Computed values

compound & space group & method & net spin moment [μB/atom] \\
\hline
WO2 & Pbcn & HSE06 hybrid DFT & 0.00 \\
tetragonal Ta$_{9}$Co$_{8}$CuGa$_{2}$Ge$_{7}$ & I$\bar{4}$m2, no. 119 & r2SCAN meta-GGA & 0.00 \\
PF3 & R3m & HSE06+D3 & 0.00 \\
triclinic Bi$_{2}$Nb$_{3}$Te$_{5}$ & P1, no. 1 & r2SCAN+rVV10 & 0.00 \\
trigonal Tl$_{2}$HfF$_{6}$ & P$\bar{3}$m1, no. 164 & r2SCAN+rVV10 & 0.00 \\
trigonal Be$_{4}$GeTe$_{5}$ & P3m1, no. 156 & r2SCAN+rVV10 & 0.00 \\
hexagonal ordered W$_{0.75}$Mo$_{0.25}$Te$_{2}$ & P6$_{3}$/mmc, no. 194 & HSE06 hybrid DFT & 0.00 \\
rhombohedral BiCuTe$_{2}$ & R3m, no. 160 & HSE06 hybrid DFT & 0.00 \\